Simulation summary

We ran transition-state theory on optB88-vdW//r2SCAN+rVV10 (no better than guessing on published processes) on the initial uptake of bis(cyclopentadienyl)ruthenium after the inhibitor acetylacetone (enol) (100 Pa; a full layer wherever it stays) on clean Ru(0001) compared with amorphous SiO₂ with an OH density of 4.1 nm⁻² (partial pressure of the precursor: 10 Pa) (remark: r2SCAN+rVV10 missed its lab check on sticking probabilities; first steps on ideal surfaces, not a film's selectivity; one patch of a glass that a learned potential made; the slab has a lower form; this approach missed its lab check on selectivity; uptake on Ru(0001) may be too high) and found that its decadic logarithm of the uptake rate ratio r(Ru(0001))/r(SiO₂) at 150 °C is 5.1, its decadic logarithm of the uptake rate ratio r(Ru(0001))/r(SiO₂) at 250 °C is 3.2 and its decadic logarithm of the uptake rate ratio r(Ru(0001))/r(SiO₂) at 350 °C is 1.9.